Simulation summary

## Rb₂Pt₃Se₄ in No. 69
optB88-vdW results
remark: doubtful: it includes the strain energy of another functional's geometry
ΔH_f: -0.66 eV/atom

## HfZr₂N in No. 166
PET-OMat-S (machine-learned potential) results
ΔH_f: -0.90 eV/atom